Task: estimate the HSE06 on r2SCAN geometries result for an In atom (with a share of the trapped electrons; neighbours O at 2.15, 2.29, 2.32 and 2.40 Å; nearest metal Zn at 2.73 Å; 2.06 Å from the defect) at an O vacancy (charge 0; the missing O was bonded to 2 In, 1 Ga and 1 Zn; nearest metals In at 2.1 Å, Zn at 2.2 Å, In at 2.3 Å, Ga at 2.4 Å and Zn at 3.3 Å) in a-InGaZnO₄ (remark: such values missed their lab check, which had only other elements; a learned potential made the glass).
Answer: indium-115 quadrupolar coupling C_Q -298 MHz and EFG asymmetry parameter η 0.29